| Formula | Symmetry | Functional | Result |
|---|---|---|---|
| double perovskite Ba₂InNbO₆ | - | r2SCAN with HSE06 band edges | p-type doping limit above the VBM 1.37 eV |
| N₂O₃Zr₃ | Cm | r2SCAN with HSE06 band edges | p-type doping limit above the VBM 2.41 eV; n-type doping limit below the CBM 1.46 eV |